DFT results

AgInSn (P1) by r2SCAN meta-GGA -> calculated band-gap energy (incl. SOC) 0.00 eV
monoclinic Ta2RuRh (C2/m, No. 12) by r2SCAN meta-GGA -> calculated band-gap energy (incl. SOC) 0.00 eV